Compound; Case; Theory; Remark; Result
2H-stacked WS2 (P63/mmc) in which zirconium substitutes for 4.17% of the tungsten atoms (impurity density 7.7×10²⁰ cm⁻³); bulk layered compound, periodic impurities in the neutral charge state, lattice vectors from r2SCAN+rVV10 before doping, SOC off; r²SCAN on r²SCAN+rVV10 geometries; "not checked against measurements; its carriers just fill a band of the ordered array, and might be free in a random alloy"; "undoped-host energy of the conduction valley 0.25 of the way from K toward H, measured from the CBM 0.168 eV; Δ(E_valley − E_CBM) on doping for the conduction valley at fraction 0.25 from K toward H 0.029 eV"
2H-WS2 (P63/mmc) with N on 1% of the S sites (3.7×10²⁰ cm⁻³); bulk layered crystal, periodic array of neutral dopants, at the undoped r2SCAN+rVV10 lattice, no spin-orbit coupling; TASK on r²SCAN+rVV10 geometries; not checked against measurements; "undoped-host energy of the conduction valley 0.25 of the way from K toward H, measured from the CBM 0.023 eV; Δ(E_valley − E_CBM) on doping for the conduction valley at fraction 0.25 from K toward H -0.040 eV"
2H-stacked WSe2 (P63/mmc) in which phosphorus substitutes for 2.08% of the selenium atoms (impurity density 6.7×10²⁰ cm⁻³); bulk layered compound, periodic impurities in the neutral charge state, lattice vectors from r2SCAN+rVV10 before doping, SOC off; r²SCAN on r²SCAN+rVV10 geometries; not checked against measurements; "undoped-host energy of the conduction valley 0.25 of the way from K toward H, measured from the CBM 0.255 eV; Δ(E_valley − E_CBM) on doping for the conduction valley at fraction 0.25 from K toward H -0.025 eV; depth of the valence valley at K below the valence band edge in the undoped host 0.225 eV; change on doping in the depth of the valence valley at K below the valence band edge 0.048 eV"